Simulation summary

1. atomic Cl adsorbed on Si-terminated Mo3Si(110) precovered with 14.8 F per nm², 1.35 nm² cell: RPBE//rev-vdW-DF2 (remark: the same calculation in rev-vdW-DF2 missed its lab check on clean surfaces; the surface itself rearranges; the layer has a lower arrangement that the search missed; may include a further rebuilding of the surface) energy of adsorption (negative = exothermic) -2.44 eV
2. α-Al₂O₃ (space group R3̄c), H–Hf defect pair (Hᵢ–Hf_Al), net spin 1 μB at charge -1 and 0 μB at charge -2, in a metastable form at charge -1: DFT-r2SCAN (remark: such values missed their lab check) structural relaxation energy of the q = -1 state from the atomic positions of the q = -2 state 1.68 eV, structural relaxation energy of the q = -2 state from the atomic positions of the q = -1 state 1.64 eV
3. isolated Sb adatom on the bare AlN(101̄0) surface: transition-state theory on HSE06//r2SCAN+rVV10 with r2SCAN+rVV10's prefactor (remark: the same calculation in r2SCAN+rVV10 missed its lab check on barriers) per-path rate constant for hopping in the lowest-barrier direction at 25 °C 1.2 s⁻¹, per-path rate constant for hopping in the lowest-barrier direction at 100 °C 340 s⁻¹, per-path rate constant for hopping in the lowest-barrier direction at 250 °C 230000 s⁻¹, per-path rate constant for hopping in the lowest-barrier direction at 400 °C 8.3e+06 s⁻¹
4. O interstitial defect in amorphous InGaZnO₄, cooling rate = 270 K/ps, at a site where it rests at charge 0 as a peroxide ion, with O bonded to Zn at 2.01 Å, Zn at 2.05 Å, In at 2.34 Å, and O bonded to Zn at 2.06 Å, Ga at 2.14 Å: DFT-HSE06 (remark: a learned potential made the glass; not checked against measurements, and a related check on crystals missed; the RPA puts such levels lower in energy; one site in one model; includes a lasting rearrangement of the glass) transition level (−2/0) below Ec 1.01 eV
5. bare Si₀.₅Ge₀.₅(100) in the p(2×2) buckled-dimer reconstruction, etch step PF3(g) → F (on 1 Si) + PF2 (on 1 Ge) (PF3 breaking its P-F bond), 1.22 nm² cell: r2SCAN+rVV10 (remark: one random arrangement of the alloy; so low a frequency is only rough) lower limit of the transition-state imaginary vibrational frequency 134 cm-1
6. O vacancy near the interface of Hf₀.₅Zr₀.₅O₂/SiO₂ on Si(001), 0.1 Å into the amorphous SiO2 from interface 2, the first interface of SiO2 with Hf0.5Zr0.5O2, at a site bonded to 1 Hf + 1 Si + 1 Zr: HISS (remark: one site in one model; shallow levels aren't counted) stable charge state at the Si VBM 2 e, stable charge state with the Fermi level at the conduction band minimum of Si 0.00 e
7. diamond-cubic Ge (space group Fd3̄m), Au substitutional (AuGe), at the measured lattice, charge 0, spin 1/2, about Cs symmetry, nucleus: Ge with 3 Ge at 2.41 to 2.47 Å and 1 Au at 2.48 Å, 3.89 Å from the atom with the most spin: r2SCAN on HSE06 geometries (remark: sensitive to the k-mesh) spin density integrated over the atom's Voronoi cell -0.001 electrons
8. amorphous ternary oxide containing gallium and zinc in a mole ratio of 1 to 2, H atom (neighbours Zn at 1.66 Å (which has 3 O), Zn at 1.78 Å (4 O); nearest O at 2.53 and 2.67 Å) at an O vacancy holding one H (charge +1; as H on metal; the missing O was bonded to 4 Zn; nearest metals Zn at 1.7 Å, Zn at 2.0 Å, Zn at 2.2 Å, Zn at 2.7 Å and Zn at 3.2 Å): LAK on r2SCAN geometries (remark: such values missed their lab check, which had only other elements; a learned potential made the glass) nuclear quadrupole coupling constant C_Q of ²H 0.054 MHz, EFG asymmetry parameter η 0.36
9. a free-standing (011) film of 8 cation layers cut from polar orthorhombic (Pca21) Hf0.5Zr0.5O2, polar axis c, Hf and Zr in alternate planes, with 3 H2O taken up on each face and 1 × (H⁺ taken off on the positive face and H⁺ added on the negative face) per 37 Å² cell: r2SCAN on r2SCAN+rVV10 geometries (remark: not checked against measurements) surface energy γ (mean of both faces, relative to the crystal and free H2O at 0 K) -0.17 J/m^2, E − E_ref (ref.: bulk monoclinic P21/c with isolated H₂O at 0 K) 4.8 meV per cation
10. bare Mo(110) slab, Zn atom (in CH3Zn; bonded to C, and to 3 Mo of the surface) of reacted ZnMe2 (split into CH3Zn (on Mo) and CH3 (on Mo)), coverage 0.89 per nm²: RPBE ΔSCF on r2SCAN+rVV10 geometries (remark: its lab check passed, but had no case like this; its calibration, in a metal, may not carry over; other products may be lower) BE(Zn 2p3/2) relative to the Fermi edge with single-line experimental calibration 1020.95 eV
11. amorphous ternary oxide containing indium and zinc in a mole ratio of 1 to 2, O atom (neighbours Zn at 2.00 Å (which has 3 O), In at 2.11 Å (6 O), In at 2.20 Å (6 O), Zn at 2.38 Å (4 O); 2.7 Å from the defect) at an O vacancy holding two H (charge 0; as two H on metals; the missing O was bonded to 2 In and 2 Zn; nearest metals In at 2.1 Å, Zn at 2.2 Å, Zn at 2.4 Å, In at 2.8 Å and Zn at 3.0 Å): DFT-r2SCAN (remark: such values missed their lab check; a learned potential made the glass; includes a lasting rearrangement of the glass) electric quadrupole coupling constant C_Q of the O-17 nucleus -2.39 MHz, EFG asymmetry parameter η 0.70
12. bare In0.5Ga0.5As(110), O atom (bonded to C, and to Ga of the surface; accepting an H bond from O) of intact adsorbed acetylacetone (enol), coverage 0.69 per nm²: r2SCAN on r2SCAN+rVV10 geometries (remark: the alloy is an ordered stand-in; less sure, as electrons probably drifted into a level that the hole pulls down) Bader charge on core-ionised O, counting the hole's positive charge -0.77 e, number of electrons gained by the adsorbate on core-hole formation from Bader analysis, which overestimates the charge transfer 0.28
13. the reactant complex of the gas-phase ligand exchange TiH3Cl + AlH3 → TiH4 + AlH2Cl, singlet: ωB97M-V//ωB97X-D3(BJ) (remark: not checked against measurements) H(298 K) − ΣH(free reactants, 298 K) -173.2 kJ mol⁻¹
14. interstitial O near the interfaces of HfO₂ over SiO₂ on Si(110), 0.0 Å into the amorphous SiO2 from interface 1, the upper (110) face of Si against SiO2, bonded to 2 Si at charge +2, bonded to 2 Si at charge 0: DFT-HSE06 (remark: one site in one model; one charge is only metastable; its rebonding leaves an atom further out short of a bond; a charge may be bound only by the small cell; this method missed its lab check) Et − Ev (+2/0), Si -0.66 eV, (+2/0) charge transition level below the CBM of Si 1.78 eV, E(+2/0) − EV, with EV of amorphous SiO₂ 2.88 eV, conduction band minimum of amorphous SiO₂ minus the (+2/0) charge transition level 4.59 eV, E(+2/0) − EV, with EV of amorphous HfO₂ 2.20 eV, conduction band minimum of amorphous HfO₂ minus the (+2/0) charge transition level 3.36 eV
15. reaction NH₃* → NH₂* + H* on Ru(0001) precovered with 1.3 hfac per nm², 1.59 nm² cell, hfac: hexafluoroacetylacetonate: harmonic transition-state theory on rev-vdW-DF2 (remark: this method missed its lab check on clean surfaces' barriers; any barrier to entering the layer is left out) log10 of the reactive uptake coefficient at 300 °C, excluding site blocking by the layer -0.9
16. Pd₂Si (space group P6̄2m), Os diffusion by exchange with a vacancy, on Pd's site, paired with a vacancy of Pd, rich limits set by the pure elements or spontaneous vacancies, ignoring other compounds: RPBE on r2SCAN geometries (remark: the same calculation in r2SCAN missed its lab check; diffusion in real samples may be far faster) Q with thermal equilibrium vacancies (Pd-rich limit) 2.74 eV, Q with thermal equilibrium vacancies (Si-rich limit) 1.75 eV
17. Al₂Pt (space group Fm3̄m), Cr diffusion by exchange with a vacancy, on Al's site, paired with a vacancy of Al: DFT-r2SCAN (remark: not checked against measurements; activation energies built on it missed their lab check) migration energy for three-dimensional diffusion 1.01 eV, peak energy of the highest impurity–vacancy exchange step, measured from the most strongly bound impurity–vacancy pair 0.75 eV
18. clean GaP(110) surface, reaction AsH2C(CH3)3(g) → AsHC(CH3)3* + H* (dissociative adsorption; AsHC(CH3)3 goes to the Ga atom and H to the P atom) at two bonded surface atoms (bare Ga and bare P), 1.25 nm² cell: HSE06-D3(BJ)//r2SCAN+rVV10 (remark: its k-points omit Γ, so the gap may be too wide) computed thin-slab band gap including surface states before the reaction 2.34 eV, E_HOMO (slab, vs. vacuum, before reaction) -6.03 eV, vacuum-referenced LUMO level of the slab prior to the reaction -3.69 eV, computed thin-slab band gap with surface states for the activated complex 2.37 eV, computed E_gap (thin slab, incl. surface states, products adsorbed) 2.31 eV
19. fcc Cu Σ3(111)[11̄0] symmetric tilt GB (coherent twin) with Ni solute, substituting for Cu, 3.01 solute atoms per nm²: PBEsol + Landauer transport (remark: the same calculation in r2SCAN missed its lab check on pure metals' clean boundaries; the solute hardly binds there; the solute's site lies off the boundary plane; may not be converged) RA_doped − RA_clean 0.068 fΩ m², specific resistance 0.0947 fΩ m², mean reflection coefficient for electrons 9.54 %, G/A (Landauer) 1.008 ×10¹⁵ S/m²
20. amorphous phase of In-Ga-Zn-O with 2:1:2 cation stoichiometry, O atom (of a hydroxyl; neighbours Ga at 2.00 Å (which has 5 O), In at 2.13 Å (5 O), In at 2.47 Å (5 O); H at 1.000 Å; 1.0 Å from the defect) at interstitial H (charge +1; as a hydroxyl; nearest metals Zn at 2.5 Å, Ga at 2.5 Å, Zn at 2.5 Å, In at 2.7 Å and In at 2.7 Å): HSE06 on r2SCAN geometries (remark: such values missed their lab check; a learned potential made the glass; includes a lasting rearrangement of the glass; the sign means little, as η is near 1) electric quadrupole coupling constant C_Q of the O-17 nucleus -4.84 MHz, EFG asymmetry parameter η 0.98
21. crystalline ZnTe (F-43m) containing 6.25 Ga_Zn impurities per hundred Zn sites (1.1×10²¹ cm⁻³), periodic array of neutral dopants, at the undoped r2SCAN+rVV10 lattice, no spin-orbit coupling: LAK on r2SCAN geometries (remark: not checked against measurements; its carriers are neither clearly free nor bound) computed average energy of the spin-majority Ga s gap state, referenced to the valence-band maximum 1.62 eV, computed lower band edge of the majority-spin Ga s defect band within the gap, above EV 1.38 eV, computed E_top of the majority-spin Ga s gap level − E_VBM 1.70 eV, filling fraction of the majority-spin Ga s state in the bandgap 100 %, fraction of the majority-spin Ga s in-gap state localized on Ga 30 %
22. amorphous ternary oxide containing gallium and zinc in a mole ratio of 5 to 1, H atom (neighbours Ga at 1.63 Å (which has 4 O), Ga at 1.65 Å (4 O); nearest O at 2.38 and 2.38 Å) at interstitial H (charge -1; as H on metal; nearest metals Ga at 1.6 Å, Ga at 1.6 Å, Ga at 2.9 Å, Ga at 3.0 Å and Ga at 3.3 Å): HSE06 on r2SCAN geometries (remark: such values missed their lab check, which had only other elements; a learned potential made the glass; usually not the lowest form at this charge) nuclear quadrupole coupling constant C_Q of ²H 0.128 MHz, EFG asymmetry parameter η 0.02
23. clean platinum (111) surface, reaction Me* + H* → CH4 (ligand's removal by adsorbed hydrogen; following CH4 → Me* + H*), 1.07 nm² cell: rev-vdW-DF2//r2SCAN+rVV10 (remark: not checked against measurements; its electronic state is in doubt) reaction energy to the separated products 0.23 eV, energy of reaction to the adsorbed products (desorption not included) 0.08 eV, E_des (product) 0.14 eV
24. bare monoclinic HfO2(-111), ordered monolayer of the phosphonic acid C6H2F5O3P (R-PO(OH)2 → RPO3H* + H*, R = pentafluorophenyl, H* on a surface anion), 2.29 molecules per nm², 1 per cell: BEEF-vdW on rev-vdW-DF2 geometries (remark: not checked against measurements; protons moved, so the layer isn't quite the equation's product) SAM formation energy per molecule vs the unfunctionalized surface and gas-phase precursor (negative if exothermic) -3.34 eV